Calculated properties

Compound & Case & Functional & Remark & Result \\
\hline
P diffusion along the Σ11 (113)[11̄0] symmetric tilt grain boundary in fcc Cu & - & r2SCAN & this method missed its lab check & migration barrier of the pair of substitutional P and a vacancy on Cu sites (along [1-10]) 0.57 eV; migration barrier of the pair of substitutional P and a vacancy on Cu sites (along [33-2]) 0.80 eV; migration barrier of the P interstitial or interstitialcy (along [1-10]) 1.42 eV; migration barrier of the P interstitial or interstitialcy (along [33-2]) 1.61 eV \\
P diffusion along the coincidence interface of Cu(111) with bcc Ta(110) & commensurate 14:10 supercell, rotated 10.2°, with Ta strained 3.1%/-2.7% & PBEsol & the same calculation in r2SCAN missed its lab check; an idealized interface & migration barrier of the pair of substitutional P and a vacancy on Cu sites (along [-101]) 1.11 eV; migration barrier of the pair of substitutional P and a vacancy on Cu sites (along [1-21]) 1.11 eV; migration barrier of the P interstitial or interstitialcy (along [-101]) 1.77 eV; migration barrier of the P interstitial or interstitialcy (along [1-21]) 1.77 eV \\